* MnBO₃ (R3̄): r2SCAN+U net magnetic moment 0.8 μB/atom
* LiMn₂Ir₄Si₂ (I4/mmm): r²SCAN net magnetic moment 0.0 μB/atom
* perovskite-type YRh₃B (Pm3̄m): GGA-PBE formation energy -0.8 eV/atom
* CaCrO₄ (I4₁/amd): GGA-PBE density 3.06 g/cm³, energy above competing phases -165 meV/atom, cohesive energy 5.49 eV/atom; vs experimental value: density 3.12 g/cm³
* SrRhF₈ (P1̄): r²SCAN net magnetic moment 0.0 μB/atom
* CsCaCl3 (I4/mcm): r2SCAN0 formation energy -2.7 eV/atom
* Sc2AgAl3 (P63/mmc): r²SCAN net magnetic moment 0.1 μB/atom
* Lu2NbO5(OH) (Pc): DD-r2SCANH with spin-orbit coupling theoretical band gap 5.7 eV